First-principles data

AuCuAs2O2Se2 in P-4m2 by r²SCAN → formation energy -0.24 eV/atom
Zr3Zn4Si2 in P-62m by r2SCAN+SOC → formation energy -0.52 eV/atom
Nb4AlC3 in P6_3/mmc by MACE-MPA-0 (machine-learned potential) → formation energy -0.58 eV/atom
LaYSi2O7 in C2/m, C2 order with 67% unlike pairs by r²SCAN → formation energy -3.52 eV/atom
Ba2CaNbSe6 in C2/m by GGA-PBEsol → formation energy -1.37 eV/atom
ZnS2C2Se6F6 in R-3 by SevenNet-0 (machine-learned potential) (remark: doubtful: it includes the strain energy of another functional's geometry) → formation energy -0.66 eV/atom
Pd2SiS6 in C2/m by r2SCAN+D3(BJ) → formation energy -0.48 eV/atom
InTaNi2 in P4/mmm by HSE → formation energy -0.20 eV/atom
Ba2IrPtO6 in Fm-3m by MACE-MPA-0 (machine-learned potential) → formation energy -1.54 eV/atom
Hf6ZnBi2 in P-62m by GGA-PBEsol → formation energy -0.24 eV/atom
CaLi4P2 in R-3m by GGA-PBEsol → formation energy -0.85 eV/atom
Fe5Zn in P4/mmm by PET-OMat-S (machine-learned potential) → formation energy 0.04 eV/atom
ordered Cd0.2Hg0.4Zn0.4Te in R3m by vdW-DF2 → formation energy -0.26 eV/atom
NaPbHfNbO6 in F-43m by DFT-LDA (remark: doubtful: it includes the strain energy of another functional's geometry) → formation energy -2.83 eV/atom
RbIn2TlSe4 in P-6m2 by WC (remark: doubtful: it includes the strain energy of another functional's geometry) → formation energy -0.75 eV/atom
PbNa2GeO4 in I222 by r²SCAN → formation energy -1.73 eV/atom
Ca2IrAlO6 in C2/m by TPSS (remark: doubtful: it includes the strain energy of another functional's geometry) → formation energy -2.28 eV/atom
Mn2Pd4InBi in R-3m by GGA-PBEsol → formation energy -0.23 eV/atom
VAs in I41md by rev-vdW-DF2 → formation energy -0.48 eV/atom
MgZnHg4S2Se4 in Cm by r²SCAN → formation energy -0.55 eV/atom
MnFe3PtPd in Pmm2 by HSE (remark: doubtful: it includes the strain energy of another functional's geometry) → formation energy -0.15 eV/atom
Rb2CrCl2Br2 in I4/mmm by r²SCAN → formation energy -1.83 eV/atom
In2AlSbAs2 in Imm2 by r²SCAN → formation energy -0.36 eV/atom
CuSnZn2O4 in P2/m by MS-B86bl (remark: doubtful: it includes the strain energy of another functional's geometry) → formation energy -0.94 eV/atom